| formula | symmetry | system | method | remark | highest zone-center phonon [cm⁻¹] |
|---|---|---|---|---|---|
| Ir9CrSc2 | P4/mmm, no. 123 | - | PET-OMat-S (machine-learned potential) | without LO-TO splitting | 260 |
| Mo16AgAu | C2/m | - | PET-MAD-S 1.6 (machine-learned potential) | without LO-TO splitting | 267 |
| Cu2Mg2Sr | I4/mmm, no. 139 | - | HSE06 | without LO-TO splitting | 242 |
| CuW2Ti | P4mm, no. 99 | - | PBEsol | without LO-TO splitting | 275 |
| Na2Li2IrO4 | C2/m | - | PET-OMat-S (machine-learned potential) | without LO-TO splitting | 578 |
| NbS2 | - | sheet, +2% uniaxial strain in its plane, at right angles to a shortest lattice vector | PBEsol | without LO-TO splitting | 400 |
| GaAl4Pt | P4/mmm, no. 123 | - | HSE06 | without LO-TO splitting | 336 |
| V2Mo2C3 | R3m, no. 160 | - | PET-OMAD-S (machine-learned potential) | without LO-TO splitting | 698 |
| Hg3STe2 | Imm2, no. 44 | - | vdW-DF2 | without LO-TO splitting | 198 |
| Mn3CP | Cmcm, no. 63 | - | SevenNet-l3i5 (machine-learned potential) | doubtful: it relaxed to a cell whose proportions differ from the given one's by over 8%; without LO-TO splitting | 733 |
| PbIn2 | Fm-3m, no. 225 | - | LDA | without LO-TO splitting | 93 |
| PbPtZr | F-43m, no. 216 | - | vdW-DF3-opt2 | without LO-TO splitting | 173 |
| Cu4CdSrO6 | Pmm2, no. 25 | - | SevenNet-0 (machine-learned potential) | without LO-TO splitting | 564 |
| ZnFe2Si | P4/mmm, no. 123 | - | PBEsol | without LO-TO splitting | 362 |
| Ni2IrV2Si4 | P3m1, no. 156 | - | PET-OMat-S (machine-learned potential) | without LO-TO splitting | 349 |
| W2TaC | Cmmm, no. 65 | - | PBEsol | without LO-TO splitting | 794 |
| Si2CO6 | C2 | +0.5% biaxial strain in the (001) plane | PBEsol | without LO-TO splitting | 1164 |
| Mn2NiFeO6 | R3, no. 146 | - | SevenNet-0 (machine-learned potential) | not the ground state; without LO-TO splitting | 472 |
| Ag3Mg4Ge | R-3m, no. 166 | - | PET-MAD-S 1.6 (machine-learned potential) | without LO-TO splitting | 235 |
| C4H10N2S4 | P21/c, no. 14 | at a pressure of 6 GPa | r²SCAN+D3(BJ) | without LO-TO splitting | 3413 |
| uranium dibismuthide | Pnma, no. 62 | - | MACE-MPA-0 (machine-learned potential) | without LO-TO splitting | 120 |
| ZnMn5 | Cmmm, no. 65 | - | PBEsol | without LO-TO splitting | 318 |
| W5Se6Te4 | P-3m1, no. 164 | - | rVV10 | without LO-TO splitting | 246 |
| Ru3PuC | Pm-3m, no. 221 | - | PBEsol | without LO-TO splitting | 482 |